Computed values

With DFT-PBEsol, we obtain for CoFe$_{3}$N$_{4}$ [#7] an electronic density of states near the Fermi level (within about 0.4 eV) of 0.594 states/eV per atom.